DFT results

When an O dangling bond (backed by one Si) with added H near the interface of SiO2 on Si(001) (model 3) (a-SiO2 side of interface 1, d = 5.4 Å) is calculated with DFT-HSE06 (remark: one site in one model; a lower structure may be missing; this method missed its lab check), the binding energy (positive if bound) relative to interstitial H 5.4 Å into the amorphous SiO2 (Fermi level at the VBM of Si) is 3.55 eV, the binding energy (positive if bound) relative to interstitial H 5.4 Å into the amorphous SiO2 (Fermi level at mid-gap of Si) is 3.55 eV and the binding energy (positive if bound) relative to interstitial H 5.4 Å into the amorphous SiO2 (Fermi level at the CBM of Si) is 3.54 eV.